With PBEsol on r2SCAN geometries, we obtain for a recoiling Si atom in SiC (P63mc) (4H polytype, on one of the polytype's inequivalent sites, bonded to 4 C, 192-atom cell at 0 K, kicked about 3° off [0001], 3° from pointing at a bonded neighbour, on a line that passes 0.1 Å from the C atom 1.9 Å ahead, one trajectory after a recoil of 61.6 eV) (remark: not checked against measurements) a trajectory maximum of E$_{pot}$ − E$_{pot}$(perfect crystal) of 43.21 eV.
With r2SCAN molecular dynamics, we obtain for a recoiling O atom in InGaZnO4 (layered, Ga/Zn-ordered structure, axes b < a < c, bonded to 3 In and 1 Zn, 182-atom cell at 0 K, kicked about 3° off [001], 60° from pointing at a bonded neighbour, on a line that passes 1.7 Å from the Zn atom 4.1 Å ahead, one trajectory after a recoil of 14.3 eV) (remark: may be off, as a trajectory didn't conserve energy well) an excess potential energy over the defect-free crystal at t = 314.17 fs of 8.47 eV and an excess potential energy over the defect-free crystal at t = 467.92 fs of 8.10 eV.
Calculations on a primary knock-on antimony atom in antimony telluride (Sb$_{2}$Te$_{3}$) (tetradymite structure, PKA bonded to 6 Te, 140-atom supercell at 0 K, r2SCAN+rVV10 lattice, recoil along [-1 0.13 0.87 0.07], 18° from the nearest bond direction, impact parameter 0.9 Å with the Te atom 2.8 Å ahead, single trajectory at 32.6 eV recoil energy) with r2SCAN molecular dynamics yield an excess potential energy over the defect-free crystal at t = 76.83 fs of 9.22 eV, an excess potential energy over the defect-free crystal at t = 114.05 fs of 13.03 eV, an excess potential energy over the defect-free crystal at t = 171.54 fs of 18.59 eV, an excess potential energy over the defect-free crystal at t = 257.06 fs of 18.37 eV, an excess potential energy over the defect-free crystal at t = 384.06 fs of 16.84 eV and an excess potential energy over the defect-free crystal at t = 579.06 fs of 14.46 eV.
With PBEsol on r2SCAN geometries, we obtain for a primary knock-on gallium atom in InGaAs$_{2}$ (CuAu-ordered zinc-blende lattice, recoiling atom coordinated by 4 As, 144-atom supercell at 0 K, launched along [-0.41 -1 -0.02] (41° from the nearest bonded neighbour), 1.3 Å impact parameter on the As atom 4.7 Å ahead, one trajectory, recoil energy 24.8 eV) (remark: not checked against measurements) a trajectory maximum of E$_{pot}$ − E$_{pot}$(perfect crystal) of 16.04 eV.
With r2SCAN meta-GGA, we obtain for a primary knock-on phosphorus atom in cubic indium phosphide (InP) (F$\bar{4}$3m) (144-atom simulation box at 0 K, individual trajectory at recoil energy 15.7 eV, 4 bonded In neighbours, impulse along [-0.08 -1 -0.75] at 33° to the direction towards one of them, P atom 4.1 Å forward along the recoil axis and 0.7 Å off it) (remark: not checked against measurements) a trajectory maximum of E$_{pot}$ − E$_{pot}$(perfect crystal) of 12.85 eV.
Calculations on a primary knock-on nitrogen atom in hexagonal gallium nitride (GaN) (P6$_{3}$mc) (wurtzite phase, primary knock-on atom with 4 Ga nearest neighbors, 192-atom simulation cell, T = 0 K, initial velocity along [-0.79 -0.21 1 -0.34], 40° from the vector to a nearest neighbor, aimed 1.2 Å wide of the Ga atom 1.5 Å ahead, one 42.8 eV recoil event) with r2SCAN molecular dynamics yield an excess potential energy over the defect-free crystal at t = 293.73 fs of 20.96 eV and an excess potential energy over the defect-free crystal at t = 440.4 fs of 18.41 eV.
Calculations on a primary knock-on tungsten atom in tungsten disulfide (WS$_{2}$) (2H stacking, 6 S nearest neighbours, 0 K, 150-atom cell with r2SCAN+rVV10 lattice parameters, initial velocity roughly 3° from [10$\bar{1}$0], at 65° to a bond, line of flight passing 1.4 Å from the W atom 2.8 Å ahead, individual trajectory for a 35.7 eV recoil) with r2SCAN molecular dynamics yield an excess potential energy over the defect-free crystal at t = 8.59 fs of 3.01 eV, an excess potential energy over the defect-free crystal at t = 12.48 fs of 5.43 eV, an excess potential energy over the defect-free crystal at t = 18.64 fs of 8.89 eV, an excess potential energy over the defect-free crystal at t = 27.71 fs of 14.52 eV, an excess potential energy over the defect-free crystal at t = 43.44 fs of 17.39 eV and an excess potential energy over the defect-free crystal at t = 62.55 fs of 16.99 eV.
With r2SCAN molecular dynamics, we obtain for a primary knock-on gallium atom in cubic gallium phosphide (GaP) (F$\bar{4}$3m) (PKA bonded to 4 P, 144-atom supercell, T = 0 K, recoil about 3° off [$\bar{1}$$\bar{1}$$\bar{1}$] and 68° from the direction to a bonded neighbor, impact parameter 2.1 Å with the P atom 4.0 Å ahead, single trajectory at a PKA energy of 9.95 eV) an excess potential energy over the defect-free crystal at t = 58.98 fs of 6.15 eV, an excess potential energy over the defect-free crystal at t = 87.47 fs of 7.19 eV, an excess potential energy over the defect-free crystal at t = 129.21 fs of 8.09 eV, an excess potential energy over the defect-free crystal at t = 197.04 fs of 8.35 eV, an excess potential energy over the defect-free crystal at t = 290.95 fs of 8.08 eV and an excess potential energy over the defect-free crystal at t = 437.05 fs of 7.81 eV.